DFT results

formula; space group; method; unit-cell edge length a [Å]; cell length c [Å]; ρ [g cm⁻³]; mean nearest-neighbour distance [Å]; shortest Ga nearest-neighbour distance [Å]; maximum distance from Ga to its first-shell neighbors [Å]
Ga3AlP4; R3m; DFT (PBE); 3.893; 76.25; 3.584; 2.382; 2.382; 2.389